- Co4Ni3 in Immm: DFT (PBEsol) volume 10 A^3/atom